Simulation summary

[LAK on r²SCAN geometries] InGaZnO4 in the amorphous phase, Zn atom (bonded to 4 O; 3.58 Å from the defect) at an O vacancy holding two H (charge +2; as one H on metal and a hydroxyl; the missing O was bonded to 2 Ga and 1 Zn; nearest metals Ga at 1.8 Å, Ga at 1.9 Å, Zn at 2.5 Å, Zn at 3.9 Å and Ga at 3.9 Å) (remark: such values missed their lab check; a learned potential made the glass): quadrupole coupling C_Q of ⁶⁷Zn = -27.2 MHz
[LAK on r²SCAN geometries] amorphous Ga-Zn oxide (Ga:Zn = 1:5), Zn atom (bonded to 4 O at 1.90 to 2.08 Å), defect-free, quenched sample 2 (remark: such values missed their lab check; a learned potential made the glass): quadrupole coupling C_Q of ⁶⁷Zn = 27.5 MHz
[r2SCAN] amorphous In-Zn oxide (In:Zn = 1:1), Zn atom (bonded to 4 O at 1.95 to 2.02 Å), defect-free, quenched sample 2 (remark: such values missed their lab check; a learned potential made the glass; the sign means little, as η is near 1): quadrupole coupling C_Q of ⁶⁷Zn = -14.4 MHz, field-gradient asymmetry η = 0.95